Relaxed structures from a DFT study of interstitial C at the Σ3 (111)[1-10] symmetric tilt grain boundary in fluorite NiSi2

They can include metastable forms and reference structures, such as a clean host or a free molecule. Learned potentials proposed many of the starting structures, and made any amorphous part.

A periodic cell (1 C, 70 Ni and 140 Si atoms), relaxed in r2SCAN with the first 14 atoms held:
211
Lattice="9.5214 -3.2983 0 7.6171 6.5966 0 0 0 32.7343" pbc="T T T"
Si 1.904 0 1.201
Si 5.713 0 1.201
Si 9.521 0 1.201
Si 3.809 3.298 1.201
Si 7.617 3.298 1.201
Si 11.426 3.298 1.201
Si 15.234 3.298 1.201
Si 1.904 0 31.534
Si 5.713 0 31.534
Si 9.521 0 31.534
Si 3.809 3.298 31.534
Si 7.617 3.298 31.534
Si 11.426 3.298 31.534
Si 15.234 3.298 31.534
Ni 3.809 -1.098 2.085
Ni 7.616 -1.097 2.085
Ni 11.425 -1.098 2.084
Ni 5.714 2.201 2.084
Ni 9.521 2.2 2.085
Ni 13.329 2.2 2.085
Ni 7.616 5.5 2.089
Si 9.52 -2.195 2.664
Si 3.808 1.102 2.659
Si 7.617 1.101 2.666
Si 11.425 1.101 2.664
Si 5.712 4.4 2.665
Si 9.521 4.4 2.659
Si 13.33 4.4 2.664
Si 3.806 -1.108 4.316
Si 7.613 -1.107 4.318
Si 11.424 -1.106 4.316
Si 5.713 2.192 4.316
Si 9.517 2.192 4.317
Si 13.327 2.19 4.317
Si 7.613 5.495 4.321
Ni 9.519 -2.198 5.128
Ni 3.809 1.093 5.116
Ni 7.615 1.09 5.126
Ni 11.422 1.093 5.119
Ni 5.71 4.39 5.122
Ni 9.517 4.392 5.118
Ni 13.327 4.388 5.122
Si 1.902 -0.006 5.837
Si 5.709 -0.009 5.844
Si 3.803 3.29 5.843
Si 7.615 3.291 5.845
Si 11.42 3.29 5.844
Si 15.233 3.291 5.845
Si 9.52 -0.002 5.857
Si 9.519 -2.2 7.435
Si 3.805 1.086 7.424
Si 7.613 1.085 7.433
Si 11.422 1.088 7.428
Si 5.71 4.383 7.429
Si 9.515 4.386 7.426
Si 13.325 4.381 7.429
Ni 1.901 -0.009 8.183
Ni 5.706 -0.018 8.198
Ni 9.523 0.003 8.222
Ni 3.802 3.282 8.196
Ni 7.616 3.282 8.196
Ni 11.417 3.284 8.195
Ni 15.236 3.283 8.196
Si 3.797 -1.114 8.968
Si 7.616 -1.111 8.963
Si 11.423 -1.117 8.977
Si 5.711 2.184 8.959
Si 9.518 2.2 9
Si 13.325 2.187 8.956
Si 7.624 5.483 8.965
Si 1.901 -0.018 10.539
Si 5.705 -0.02 10.544
Si 3.796 3.277 10.547
Si 7.614 3.282 10.547
Si 11.416 3.281 10.549
Si 15.239 3.282 10.542
Si 9.523 0.005 10.572
Ni 3.794 -1.121 11.27
Ni 7.618 -1.113 11.268
Ni 11.417 -1.125 11.288
Ni 5.703 2.178 11.265
Ni 9.514 2.22 11.339
Ni 13.326 2.183 11.26
Ni 7.628 5.473 11.266
Si 5.716 4.385 12.048
Si 9.52 -2.224 12.105
Si 3.799 1.078 12.104
Si 7.606 1.085 12.07
Si 11.422 1.073 12.075
Si 13.323 4.388 12.053
Si 9.518 4.417 12.209
Si 3.788 -1.105 13.681
Si 7.617 -1.113 13.686
Si 5.713 2.189 13.692
Si 13.309 2.173 13.684
Si 7.625 5.489 13.679
Si 11.419 -1.166 13.758
Si 9.521 2.245 13.795
Ni 7.613 1.092 14.3
Ni 11.414 1.072 14.298
Ni 5.704 4.388 14.272
Ni 13.326 4.385 14.278
Ni 9.476 -2.225 14.364
Ni 3.849 1.085 14.359
Ni 9.518 4.458 14.532
Si 5.746 -0.048 15.163
Si 9.519 -0.011 15.166
Si 13.33 0.003 15.165
Si 15.184 3.246 15.165
Si 7.566 3.281 15.17
Si 11.469 3.272 15.174
Si 0.619 0.265 16.369
Si 3.218 0.268 16.369
C 9.54 5.505 16.369
Si 5.748 -0.047 17.574
Si 9.52 -0.01 17.57
Si 13.332 0.003 17.572
Si 15.187 3.246 17.57
Si 7.568 3.282 17.567
Si 11.469 3.272 17.563
Ni 9.519 4.458 18.206
Ni 9.478 -2.224 18.373
Ni 3.851 1.086 18.377
Ni 7.616 1.093 18.436
Ni 11.416 1.072 18.439
Ni 5.706 4.389 18.463
Ni 13.328 4.386 18.458
Si 9.524 2.245 18.942
Si 11.421 -1.166 18.978
Si 7.62 -1.111 19.05
Si 5.716 2.19 19.044
Si 3.79 -1.104 19.055
Si 13.311 2.174 19.05
Si 7.627 5.49 19.057
Si 9.52 4.419 20.528
Si 9.523 -2.223 20.631
Si 3.802 1.079 20.632
Si 7.61 1.087 20.666
Si 11.424 1.075 20.661
Si 5.72 4.386 20.687
Si 13.326 4.389 20.683
Ni 11.42 -1.124 21.448
Ni 9.517 2.221 21.398
Ni 3.797 -1.12 21.466
Ni 7.622 -1.112 21.468
Ni 5.707 2.18 21.47
Ni 13.329 2.184 21.474
Ni 7.63 5.475 21.47
Si 1.904 -0.017 22.196
Si 5.709 -0.019 22.192
Si 9.526 0.006 22.164
Si 3.799 3.279 22.189
Si 7.618 3.284 22.189
Si 11.419 3.283 22.187
Si 15.242 3.284 22.193
Si 9.52 2.2 23.736
Si 3.799 -1.114 23.769
Si 7.617 -1.111 23.773
Si 11.424 -1.117 23.759
Si 5.712 2.185 23.776
Si 13.327 2.187 23.779
Si 7.625 5.483 23.771
Ni 5.707 -0.018 24.539
Ni 9.524 0.002 24.513
Ni 3.803 3.283 24.54
Ni 7.617 3.283 24.54
Ni 11.419 3.285 24.541
Ni 15.237 3.284 24.54
Ni 1.903 -0.008 24.552
Si 9.52 -2.201 25.3
Si 3.806 1.086 25.311
Si 7.614 1.085 25.303
Si 11.423 1.088 25.307
Si 5.711 4.383 25.306
Si 9.516 4.387 25.31
Si 13.327 4.381 25.307
Si 1.901 -0.007 26.898
Si 5.708 -0.012 26.892
Si 9.519 -0.003 26.879
Si 3.802 3.288 26.893
Si 7.614 3.289 26.892
Si 11.419 3.288 26.892
Si 15.231 3.288 26.891
Ni 9.517 -2.2 27.607
Ni 3.808 1.09 27.62
Ni 7.614 1.088 27.61
Ni 11.421 1.091 27.616
Ni 5.708 4.388 27.613
Ni 9.516 4.39 27.617
Ni 13.326 4.386 27.614
Si 3.805 -1.11 28.419
Si 7.612 -1.109 28.418
Si 11.423 -1.108 28.419
Si 5.712 2.19 28.419
Si 9.516 2.19 28.419
Si 13.326 2.189 28.419
Si 7.611 5.493 28.415
Si 9.52 -2.196 30.071
Si 3.808 1.101 30.076
Si 7.617 1.101 30.07
Si 11.424 1.101 30.072
Si 5.711 4.399 30.071
Si 9.521 4.399 30.076
Si 13.33 4.399 30.072
Ni 7.616 -1.098 30.65
Ni 11.424 -1.098 30.65
Ni 13.329 2.2 30.65
Ni 7.615 5.5 30.646
Ni 3.809 -1.098 30.65
Ni 5.713 2.2 30.65
Ni 9.52 2.2 30.65

A periodic cell (70 Ni and 140 Si atoms), relaxed in r2SCAN with the first 14 atoms held:
210
Lattice="9.5214 -3.2983 0 7.6171 6.5966 0 0 0 32.7343" pbc="T T T"
Si 1.904 0 1.201
Si 5.713 0 1.201
Si 9.521 0 1.201
Si 3.809 3.298 1.201
Si 7.617 3.298 1.201
Si 11.426 3.298 1.201
Si 15.234 3.298 1.201
Si 1.904 0 31.534
Si 5.713 0 31.534
Si 9.521 0 31.534
Si 3.809 3.298 31.534
Si 7.617 3.298 31.534
Si 11.426 3.298 31.534
Si 15.234 3.298 31.534
Ni 3.809 -1.098 2.078
Ni 7.617 -1.099 2.078
Ni 11.425 -1.098 2.078
Ni 5.713 2.2 2.077
Ni 9.521 2.199 2.076
Ni 13.329 2.2 2.078
Ni 7.617 5.499 2.079
Si 9.521 -2.197 2.655
Si 3.809 1.101 2.653
Si 7.617 1.101 2.652
Si 11.426 1.1 2.653
Si 5.713 4.399 2.654
Si 9.522 4.398 2.651
Si 13.33 4.399 2.655
Si 3.807 -1.109 4.306
Si 7.615 -1.109 4.306
Si 11.425 -1.109 4.307
Si 5.711 2.189 4.306
Si 9.52 2.188 4.305
Si 13.329 2.189 4.306
Si 7.615 5.493 4.308
Ni 9.52 -2.202 5.112
Ni 3.807 1.089 5.107
Ni 7.616 1.09 5.104
Ni 11.425 1.089 5.106
Ni 5.712 4.388 5.104
Ni 9.52 4.387 5.1
Ni 13.328 4.388 5.106
Si 1.902 -0.012 5.823
Si 5.712 -0.009 5.826
Si 9.52 -0.005 5.833
Si 3.808 3.289 5.826
Si 7.616 3.289 5.826
Si 11.423 3.288 5.827
Si 15.233 3.289 5.827
Si 9.52 -2.206 7.414
Si 3.804 1.084 7.41
Si 7.613 1.086 7.408
Si 11.426 1.085 7.41
Si 5.714 4.385 7.407
Si 9.519 4.381 7.404
Si 13.328 4.384 7.41
Ni 1.899 -0.021 8.166
Ni 5.711 -0.012 8.175
Ni 9.519 -0.001 8.186
Ni 3.811 3.285 8.175
Ni 7.618 3.283 8.173
Ni 11.424 3.282 8.174
Ni 15.235 3.285 8.173
Si 3.807 -1.114 8.937
Si 7.615 -1.113 8.94
Si 11.425 -1.118 8.929
Si 5.716 2.186 8.945
Si 13.332 2.186 8.94
Si 7.615 5.48 8.943
Si 9.521 2.195 8.959
Si 1.9 -0.029 10.512
Si 5.711 -0.018 10.518
Si 9.52 -0.006 10.528
Si 3.814 3.279 10.519
Si 7.616 3.282 10.52
Si 11.427 3.28 10.519
Si 15.235 3.28 10.518
Ni 3.809 -1.12 11.238
Ni 7.613 -1.118 11.246
Ni 11.424 -1.127 11.218
Ni 13.335 2.182 11.247
Ni 7.611 5.47 11.249
Ni 5.719 2.178 11.255
Ni 9.52 2.207 11.281
Si 9.522 -2.231 12.05
Si 11.428 1.066 12.031
Si 13.32 4.384 12.049
Si 3.808 1.07 12.051
Si 7.623 1.077 12.056
Si 5.716 4.378 12.062
Si 9.523 4.416 12.087
Si 11.429 -1.172 13.607
Si 3.79 -1.14 13.686
Si 7.6 -1.131 13.658
Si 5.743 2.163 13.675
Si 9.535 2.17 13.706
Si 13.32 2.175 13.665
Si 7.617 5.452 13.699
Ni 9.47 -2.24 14.297
Ni 11.43 1.046 14.257
Ni 3.865 1.059 14.296
Ni 7.643 1.053 14.294
Ni 5.687 4.347 14.298
Ni 9.518 4.333 14.322
Ni 13.327 4.367 14.28
Si 13.29 -0.022 15.149
Si 5.748 -0.052 15.156
Si 9.564 -0.022 15.151
Si 11.441 3.247 15.165
Si 15.195 3.244 15.156
Si 7.604 3.261 15.166
Si 10.246 -2.285 16.368
Si 3.092 1.013 16.369
Si 5.748 -0.051 17.581
Si 9.564 -0.021 17.586
Si 13.29 -0.022 17.586
Si 11.44 3.249 17.571
Si 15.196 3.244 17.579
Si 7.605 3.261 17.57
Ni 9.471 -2.238 18.44
Ni 3.865 1.06 18.441
Ni 7.643 1.055 18.442
Ni 5.688 4.348 18.437
Ni 9.518 4.334 18.415
Ni 11.431 1.046 18.479
Ni 13.328 4.369 18.455
Si 3.791 -1.139 19.049
Si 9.537 2.17 19.03
Si 7.619 5.454 19.037
Si 11.43 -1.171 19.128
Si 7.601 -1.13 19.077
Si 5.744 2.165 19.061
Si 13.321 2.176 19.068
Si 9.525 4.418 20.649
Si 9.524 -2.23 20.687
Si 3.81 1.072 20.685
Si 7.625 1.078 20.68
Si 11.429 1.067 20.704
Si 5.719 4.379 20.673
Si 13.322 4.386 20.686
Ni 3.812 -1.118 21.497
Ni 7.615 -1.117 21.49
Ni 11.426 -1.126 21.518
Ni 5.721 2.18 21.48
Ni 9.522 2.208 21.455
Ni 13.338 2.183 21.487
Ni 7.613 5.472 21.487
Si 1.902 -0.028 22.224
Si 5.713 -0.017 22.217
Si 9.522 -0.005 22.208
Si 3.816 3.28 22.216
Si 7.618 3.284 22.215
Si 11.43 3.281 22.216
Si 15.237 3.281 22.217
Si 3.807 -1.115 23.798
Si 7.615 -1.113 23.796
Si 11.425 -1.119 23.807
Si 5.717 2.185 23.791
Si 9.521 2.194 23.777
Si 13.332 2.185 23.795
Si 7.616 5.479 23.793
Ni 9.519 -0.002 24.549
Ni 1.9 -0.021 24.569
Ni 5.711 -0.013 24.561
Ni 3.812 3.285 24.561
Ni 7.618 3.282 24.563
Ni 11.425 3.282 24.561
Ni 15.235 3.284 24.563
Si 9.52 -2.207 25.322
Si 3.804 1.084 25.325
Si 7.613 1.085 25.328
Si 11.426 1.085 25.325
Si 5.714 4.385 25.329
Si 9.519 4.38 25.331
Si 13.329 4.384 25.326
Si 1.901 -0.013 26.913
Si 5.711 -0.011 26.91
Si 9.518 -0.007 26.904
Si 3.807 3.287 26.91
Si 7.614 3.287 26.911
Si 11.421 3.286 26.909
Si 15.231 3.286 26.91
Ni 9.519 -2.205 27.624
Ni 3.806 1.087 27.628
Ni 7.615 1.088 27.632
Ni 11.424 1.088 27.63
Ni 5.711 4.387 27.633
Ni 9.518 4.385 27.635
Ni 13.327 4.386 27.629
Si 3.806 -1.11 28.43
Si 7.614 -1.111 28.429
Si 11.424 -1.11 28.428
Si 5.71 2.187 28.43
Si 9.519 2.186 28.43
Si 13.328 2.188 28.429
Si 7.614 5.491 28.428
Si 9.521 -2.198 30.081
Si 3.808 1.1 30.083
Si 7.617 1.1 30.084
Si 11.425 1.1 30.083
Si 5.712 4.398 30.083
Si 9.521 4.398 30.085
Si 13.33 4.398 30.081
Ni 3.809 -1.098 30.657
Ni 7.616 -1.1 30.658
Ni 11.425 -1.099 30.657
Ni 5.712 2.2 30.658
Ni 9.521 2.199 30.658
Ni 13.329 2.2 30.656
Ni 7.616 5.498 30.656

A slab (1 C, 70 Ni and 140 Si atoms), relaxed in r2SCAN with the first 14 atoms held:
211
Lattice="9.5214 -3.2983 0 7.6171 6.5966 0 0 0 43.03" pbc="T T F"
Si 1.901 0.006 20.323
Si 5.709 0.006 20.323
Si 9.518 0.006 20.323
Si 13.326 0.006 20.323
Si 7.613 3.304 20.323
Si 11.422 3.304 20.323
Si 15.231 3.304 20.323
Si 1.901 0.006 22.709
Si 5.709 0.006 22.709
Si 9.518 0.006 22.709
Si 13.326 0.006 22.709
Si 7.613 3.304 22.709
Si 11.422 3.304 22.709
Si 15.231 3.304 22.709
Si 1.919 0.015 6.493
Si 5.728 0.015 6.494
Si 9.537 0.015 6.493
Si 13.345 0.015 6.494
Si 7.632 3.314 6.493
Si 11.441 3.314 6.493
Si 15.249 3.314 6.494
Ni 9.535 -2.182 7.2
Ni 3.822 1.116 7.2
Ni 7.631 1.116 7.2
Ni 11.439 1.116 7.2
Ni 5.727 4.414 7.2
Ni 9.535 4.414 7.2
Ni 13.344 4.414 7.2
Si 3.823 -1.082 7.891
Si 7.631 -1.082 7.891
Si 11.44 -1.082 7.891
Si 5.727 2.216 7.891
Si 9.536 2.216 7.891
Si 13.344 2.216 7.891
Si 7.631 5.514 7.891
Si 9.533 -2.186 9.48
Si 3.82 1.112 9.48
Si 7.629 1.112 9.48
Si 11.437 1.112 9.48
Si 5.724 4.41 9.48
Si 9.533 4.41 9.48
Si 13.341 4.41 9.48
Ni 3.82 -1.087 10.262
Ni 7.628 -1.087 10.262
Ni 11.437 -1.087 10.262
Ni 5.724 2.211 10.262
Ni 9.533 2.211 10.262
Ni 13.341 2.211 10.262
Ni 7.628 5.509 10.262
Si 1.914 0.012 11.032
Si 5.723 0.012 11.032
Si 9.531 0.012 11.032
Si 13.34 0.012 11.032
Si 7.627 3.31 11.032
Si 11.436 3.31 11.032
Si 15.244 3.31 11.032
Si 3.813 -1.09 12.585
Si 7.622 -1.09 12.584
Si 11.43 -1.09 12.584
Si 5.718 2.208 12.585
Si 9.526 2.208 12.585
Si 13.335 2.209 12.585
Si 7.622 5.507 12.585
Ni 1.909 0.011 13.363
Ni 5.718 0.011 13.363
Ni 9.526 0.011 13.363
Ni 13.334 0.011 13.363
Ni 7.622 3.309 13.363
Ni 11.43 3.309 13.363
Ni 15.239 3.309 13.363
Si 9.525 -2.188 14.133
Si 3.812 1.11 14.133
Si 7.621 1.11 14.133
Si 11.43 1.11 14.133
Si 5.717 4.408 14.133
Si 9.525 4.408 14.133
Si 13.334 4.408 14.133
Si 1.903 0.007 15.707
Si 5.711 0.008 15.707
Si 9.52 0.008 15.707
Si 13.328 0.008 15.707
Si 7.616 3.306 15.707
Si 11.424 3.306 15.707
Si 15.233 3.306 15.707
Ni 9.519 -2.191 16.436
Ni 3.806 1.107 16.435
Ni 7.615 1.107 16.436
Ni 11.423 1.107 16.435
Ni 5.711 4.405 16.435
Ni 9.519 4.405 16.436
Ni 13.327 4.405 16.436
Si 3.807 -1.091 17.225
Si 7.615 -1.091 17.225
Si 11.424 -1.091 17.225
Si 5.711 2.207 17.225
Si 9.519 2.207 17.225
Si 13.328 2.207 17.225
Si 7.615 5.505 17.225
Si 9.518 -2.196 18.885
Si 3.805 1.103 18.884
Si 7.614 1.103 18.885
Si 11.422 1.103 18.885
Si 5.71 4.401 18.885
Si 9.518 4.401 18.885
Si 13.327 4.401 18.885
Ni 7.614 -1.095 19.45
Ni 11.423 -1.095 19.45
Ni 5.709 2.202 19.45
Ni 13.328 2.203 19.45
Ni 3.806 -1.095 19.451
Ni 9.518 2.203 19.451
Ni 7.614 5.501 19.451
Ni 3.803 -1.093 23.587
Ni 7.615 -1.095 23.58
Ni 11.425 -1.094 23.589
Ni 5.709 2.203 23.588
Ni 9.523 2.205 23.587
Ni 13.328 2.201 23.588
Ni 7.615 5.497 23.587
Si 9.519 -2.197 24.145
Si 7.617 1.104 24.145
Si 13.326 4.402 24.144
Si 3.806 1.104 24.157
Si 11.424 1.103 24.157
Si 5.71 4.401 24.156
Si 9.519 4.401 24.161
Si 3.797 -1.084 25.814
Si 7.615 -1.088 25.807
Si 11.426 -1.091 25.815
Si 5.71 2.213 25.815
Si 9.526 2.214 25.814
Si 13.323 2.208 25.815
Si 7.614 5.499 25.814
Ni 9.517 -2.198 26.588
Ni 3.809 1.112 26.618
Ni 7.623 1.113 26.588
Ni 11.423 1.105 26.617
Ni 5.705 4.41 26.616
Ni 9.517 4.407 26.626
Ni 13.319 4.414 26.587
Si 1.9 0.014 27.334
Si 5.721 0.014 27.324
Si 9.516 -0.001 27.324
Si 7.611 3.306 27.335
Si 11.427 3.307 27.334
Si 15.223 3.316 27.323
Si 13.327 0.01 27.35
Si 9.516 -2.203 28.893
Si 3.82 1.117 28.92
Si 7.634 1.115 28.893
Si 11.422 1.1 28.92
Si 5.702 4.418 28.919
Si 9.521 4.41 28.928
Si 13.318 4.424 28.892
Ni 1.908 0.021 29.683
Ni 5.747 0.027 29.663
Ni 9.517 -0.024 29.664
Ni 13.33 0.013 29.708
Ni 7.606 3.309 29.683
Ni 11.432 3.303 29.682
Ni 15.205 3.333 29.662
Si 3.837 -1.074 30.419
Si 9.519 2.178 30.419
Si 7.59 5.527 30.418
Si 7.617 -1.088 30.503
Si 11.424 -1.082 30.488
Si 5.707 2.206 30.489
Si 13.336 2.208 30.489
Si 1.911 0.04 32.011
Si 5.753 0.03 32.013
Si 9.522 -0.029 32.013
Si 7.593 3.299 32.01
Si 11.451 3.293 32.01
Si 15.203 3.332 32.012
Si 13.333 0.012 32.054
Ni 3.87 -1.058 32.702
Ni 9.521 2.145 32.703
Ni 7.566 5.544 32.701
Ni 11.429 -1.074 32.824
Ni 5.705 2.204 32.825
Ni 13.344 2.205 32.825
Ni 7.621 -1.088 32.865
Si 9.524 4.409 33.252
Si 9.534 -2.194 33.642
Si 3.799 1.104 33.636
Si 7.621 1.121 33.644
Si 11.428 1.124 33.636
Si 5.727 4.403 33.635
Si 13.322 4.404 33.643
Si 3.839 -1.069 35.077
Si 9.525 2.182 35.077
Si 7.594 5.528 35.077
Si 11.415 -1.044 35.23
Si 5.688 2.181 35.23
Si 13.376 2.204 35.229
Si 7.621 -1.085 35.267
Ni 9.525 4.412 35.358
Ni 9.545 -2.231 35.946
Ni 3.742 1.067 35.938
Ni 7.65 1.155 35.948
Ni 11.423 1.196 35.939
Ni 5.792 4.376 35.938
Ni 13.282 4.417 35.947
Si 5.704 0.035 36.642
Si 9.55 0.013 36.645
Si 13.335 0.012 36.642
Si 15.224 3.289 36.645
Si 1.899 -0.333 36.75
Si 7.923 3.475 36.75
Si 11.134 3.49 36.752
C 9.524 4.41 37.374
